Q: What does r2SCAN ΔSCF on r2SCAN+rVV10 geometries give for a C atom (in C4H10Ga; bonded to 3 H and C; C-C 1.54 Å) of reacted GaEt3 (split into C4H10Ga (on Al and O) and C2H5 (on Al)) on clean (0001)-oriented α-Al2O3 surface (coverage 0.73 per nm²) (remark: not checked against measurements; other products may be lower)?
A: The core-level C 1s binding-energy shift (relative to C bonded to 3 H and C in gaseous GaEt3) is -0.32 eV, the initial-state part of the C 1s shift (relative to C bonded to 3 H and C in gaseous GaEt3) is 0.62 eV and the final-state (screening) part of the C 1s shift (relative to C bonded to 3 H and C in gaseous GaEt3) is -0.94 eV.

Q: What does PBEsol ΔSCF on r2SCAN+rVV10 geometries give for a C atom (in a molecule with no bond to the surface; bonded to 3 H and C; one of 6 alike) of intact adsorbed SiH2(NHtBu)2 on amorphous SiO2 with 4.1 OH per nm² (coverage 0.69 per nm²) (remark: not checked against measurements; one small patch, and a learned potential made the glass; the surface is metastable, as it has a lower form)?
A: The core-level C 1s binding-energy shift (relative to C bonded to 3 H and C in gaseous SiH2(NHtBu)2) is -0.36 eV.

Q: What does HSE06 ΔSCF on r2SCAN+rVV10 geometries give for a C atom (in C2H4O; bonded to H, O and C, and to N of the surface) of reacted MeCHO (turned into C2H6NO (with NH2 from the slab, on Si)) on β-Si3N4(0001) with 6.0 NH2 and 6.0 NH per nm² (coverage 0.67 per nm²) (remark: not checked against measurements; other products may be lower)?
A: The core-level C 1s binding-energy shift (relative to C bonded to H, O and C in gaseous MeCHO) is -2.99 eV.

Q: What does PBEsol ΔSCF on r2SCAN geometries give for a defect pair of a substitutional carbon impurity and a substitutional phosphorus impurity in Ge (at the measured lattice, charge -1, atom: C with 3 Ge at 1.94 to 1.95 Å, part of the defect) (remark: such values missed their lab check; one k-point can split like atoms by about 0.3 eV; less sure, as charge may have moved towards the hole)?
A: The core-level C 1s binding-energy shift (relative to C on Ge's site at charge 0) is -1.66 eV.

Task: estimate the PBEsol ΔSCF on r2SCAN+rVV10 geometries result for a C atom (in C5HF6O2; bonded to H and 2 C) of reacted hexafluoroacetylacetone (enol) (split into C5HF6O2 (on In and Zn) and H (on O)) on bare amorphous InGaZnO4 substrate (coverage 0.86 per nm²) (remark: not checked against measurements; one small patch, and a learned potential made the glass; other products may be lower).
Answer: core-level C 1s binding-energy shift (relative to C bonded to H and 2 C in gaseous Hhfac) -0.91 eV

Q: What does HSE06 ΔSCF on r2SCAN+rVV10 geometries give for a C atom (bonded to 2 H, C and I) of intact adsorbed EtI on hydroxylated (-111) surface of monoclinic HfO2 with 2.3 terminal and 2.3 bridging OH groups per nm² (coverage 0.76 per nm²) (remark: not checked against measurements)?
A: The core-level C 1s binding-energy shift (relative to C bonded to 2 H, C and I in gaseous EtI) is -0.77 eV.

Task: estimate the r2SCAN ΔSCF on r2SCAN+rVV10 geometries result for a C atom (in C2H5; bonded to 2 H and C, and to 3 Ru of the surface) of reacted GaEt3 (split into C2H5Ga (on Ru) and 2 × C2H5 (on Ru)) on clean Ru(0001) (coverage 0.99 per nm²) (remark: not checked against measurements; other products may be lower).
Answer: core-level C 1s binding-energy shift (relative to C bonded to 2 H, C and Ga in gaseous GaEt3, after adding the adsorbate-free surface's work function) 0.02 eV, initial-state part of the C 1s shift (relative to C bonded to 2 H, C and Ga in gaseous GaEt3, after adding the adsorbate-free surface's work function) 3.03 eV and final-state (screening) part of the C 1s shift (relative to C bonded to 2 H, C and Ga in gaseous GaEt3, after adding the adsorbate-free surface's work function) -3.01 eV

Q: What does HSE06 ΔSCF give for a C atom (bonded to 1 N at 1.57 Å and 3 Si at 1.93 to 1.96 Å; bonded to the added N; 1.3 Å into the 4H-SiC from the interface at the Si face (0001) of 4H-SiC) at a C dangling bond (backed by three C, a C on a Si site of the top layer) with N in place of the C (charge 0; 0.9 Å into the 4H-SiC from the interface at the Si face (0001) of 4H-SiC) in a stack of SiO2 on the {0001} faces of 4H-SiC (structural model 4) (remark: atoms' shifts narrowly missed their lab check; one small model of the interface)?
A: The core-level C 1s binding-energy shift (relative to the same atom without the defect) is 0.64 eV.

Task: estimate the r2SCAN ΔSCF on r2SCAN+rVV10 geometries result for a C atom (in CH3; bonded to 3 H, and to Si of the surface) of reacted AlMe3 (split into C2H6Al (on Ni and Si) and CH3 (on Si)) on bare NiSi (010) substrate (Pnma axes, b < a, c) (coverage 0.89 per nm²) (remark: not checked against measurements; the thin slab distorts; the surface is metastable, as it has a lower form; other products may be lower).
Answer: core-level C 1s binding-energy shift (relative to C bonded to 3 H and Al in gaseous AlMe3, after adding the adsorbate-free surface's work function) -1.20 eV, initial-state part of the C 1s shift (relative to C bonded to 3 H and Al in gaseous AlMe3, after adding the adsorbate-free surface's work function) 1.22 eV and final-state (screening) part of the C 1s shift (relative to C bonded to 3 H and Al in gaseous AlMe3, after adding the adsorbate-free surface's work function) -2.42 eV

Q: What does PBEsol ΔSCF on r2SCAN+rVV10 geometries give for a C atom (in CH3; bonded to 3 H, and to In of the surface) of reacted GaMe3 (split into C2H6Ga (on P) and CH3 (on In)) on bare (110) face of InP (coverage 0.68 per nm²) (remark: not checked against measurements; other products may be lower)?
A: The core-level C 1s binding-energy shift (relative to C bonded to 3 H and Ga in gaseous GaMe3) is -1.68 eV.

Task: estimate the r2SCAN ΔSCF on r2SCAN+rVV10 geometries result for a C atom (in C4H10AlO; bonded to 3 H and C; one of 2 alike) of the adsorbed product of the step Si-H* + AlMe2(OiPr) → Si-AlMe(OiPr)* + CH4 on (2×1)-reconstructed Si(100) surface with each dimer atom capped by one H (coverage 0.85 per nm²) (remark: not checked against measurements; the product may have lower forms).
Answer: core-level C 1s binding-energy shift (relative to C bonded to 3 H and C in gaseous AlMe2(OiPr)) -0.99 eV, initial-state part of the C 1s shift (relative to C bonded to 3 H and C in gaseous AlMe2(OiPr)) 0.17 eV and final-state (screening) part of the C 1s shift (relative to C bonded to 3 H and C in gaseous AlMe2(OiPr)) -1.16 eV

Q: What does r2SCAN ΔSCF on r2SCAN+rVV10 geometries give for a C atom (in C4F4; bonded to C and F, and to 3 Mo of the surface) of reacted hexafluorobutadiene (split into C4F4 (on Mo) and 2 × F (on Mo)) on clean Mo(110) (coverage 0.89 per nm²) (remark: not checked against measurements; other products may be lower)?
A: The core-level C 1s binding-energy shift (relative to C bonded to 2 F and C in gaseous C4F6, after adding the adsorbate-free surface's work function) is -6.18 eV, the initial-state part of the C 1s shift (relative to C bonded to 2 F and C in gaseous C4F6, after adding the adsorbate-free surface's work function) is -2.60 eV and the final-state (screening) part of the C 1s shift (relative to C bonded to 2 F and C in gaseous C4F6, after adding the adsorbate-free surface's work function) is -3.58 eV.

Q: What does PBEsol ΔSCF on r2SCAN geometries give for a tantalum substitutional on silicon in 4H-SiC (P6_3mc, No. 186) (4H polytype, charge +1, on the Si site with 4 C at 1.88 to 1.89 Å, atom: C with 4 Si at 1.90 to 1.92 Å, 3.1 Å from the defect) (remark: such values missed their lab check)?
A: The core-level C 1s binding-energy shift (relative to the same site in the perfect crystal) is 0.56 eV and the core-level C 1s binding-energy shift (relative to the mean over C's sites in the perfect crystal) is 0.59 eV.

Task: estimate the RPBE ΔSCF on r2SCAN+rVV10 geometries result for a C atom (in C2H5Zn; bonded to 3 H and C) of the adsorbed product of the step ZnEt2 → ZnEt* + Et* on clean Rh(111) (coverage 1.01 per nm²) (remark: not checked against measurements; the product may have lower forms).
Answer: core-level C 1s binding-energy shift (relative to C bonded to 3 H and C in gaseous ZnEt2, after adding the adsorbate-free surface's work function) -1.31 eV

Q: What does r2SCAN ΔSCF on r2SCAN+rVV10 geometries give for a C atom (bonded to 2 O and C) of intact adsorbed CF3COOH on clean Cu(111) (coverage 1.14 per nm²) (remark: not checked against measurements)?
A: The core-level C 1s binding-energy shift (relative to C bonded to 2 O and C in gaseous CF3COOH, after adding the adsorbate-free surface's work function) is -3.74 eV, the initial-state part of the C 1s shift (relative to C bonded to 2 O and C in gaseous CF3COOH, after adding the adsorbate-free surface's work function) is 0.72 eV and the final-state (screening) part of the C 1s shift (relative to C bonded to 2 O and C in gaseous CF3COOH, after adding the adsorbate-free surface's work function) is -4.46 eV.

Task: estimate the r2SCAN ΔSCF on r2SCAN+rVV10 geometries result for a C atom (bonded to H and 2 C, and to Ir of the surface) of intact adsorbed MgCp2 on Ir(111), with a quarter layer of O in fcc hollows (2×2) (coverage 0.98 per nm²) (remark: not checked against measurements; partly dissociated, with a bond stretched by over 18%).
Answer: core-level C 1s binding-energy shift (relative to C bonded to H, 2 C and Mg in gaseous MgCp2, after adding the adsorbate-free surface's work function) -0.57 eV, initial-state part of the C 1s shift (relative to C bonded to H, 2 C and Mg in gaseous MgCp2, after adding the adsorbate-free surface's work function) 1.90 eV and final-state (screening) part of the C 1s shift (relative to C bonded to H, 2 C and Mg in gaseous MgCp2, after adding the adsorbate-free surface's work function) -2.47 eV

Q: What does PBEsol ΔSCF on r2SCAN+rVV10 geometries give for a C atom (bonded to H, N and C, and to Si of the surface) of intact adsorbed pyrrole on clean (001)-oriented C54 TiSi2 surface (coverage 0.64 per nm²) (remark: not checked against measurements; the thin slab distorts; the surface is metastable, as it has a lower form)?
A: The core-level C 1s binding-energy shift (relative to C bonded to H, N and C in gaseous pyrrole, after adding the adsorbate-free surface's work function) is -1.71 eV.

Task: estimate the HSE06 ΔSCF on r2SCAN geometries result for a carbon substitutional on oxygen in β-Ga2O3 (charge -2, on the O site with 4 Ga at 1.87 to 2.07 Å, atom: C with 4 Ga at 1.86 to 1.95 Å, part of the defect) (remark: such values missed their lab check).
Answer: core-level C 1s binding-energy shift (relative to interstitial C at charge +4) -12.59 eV

Task: estimate the PBEsol ΔSCF on r2SCAN+rVV10 geometries result for a C atom (in C2H3O; bonded to O and C, and to Co of the surface) of reacted acetic acid (split into C2H3O (on Co and Si) and OH (on Si)) on adsorbate-free CoSi2(111) cut to expose an intact Si-Co-Si sandwich layer (coverage 0.91 per nm²) (remark: not checked against measurements; other products may be lower).
Answer: core-level C 1s binding-energy shift (relative to C bonded to 2 O and C in gaseous AcOH, after adding the adsorbate-free surface's work function) -4.68 eV

Q: What does r2SCAN ΔSCF on r2SCAN+rVV10 geometries give for a C atom (bonded to 3 H and Si; C-Si 1.87 Å) of intact adsorbed SiMe2(NMe2)2 on bare AlN(10-10) (coverage 1.08 per nm²) (remark: not checked against measurements; at best metastable, as a reacted form is lower)?
A: The core-level C 1s binding-energy shift (relative to C bonded to 3 H and Si in gaseous SiMe2(NMe2)2) is 1.23 eV, the initial-state part of the C 1s shift (relative to C bonded to 3 H and Si in gaseous SiMe2(NMe2)2) is 2.21 eV and the final-state (screening) part of the C 1s shift (relative to C bonded to 3 H and Si in gaseous SiMe2(NMe2)2) is -0.98 eV.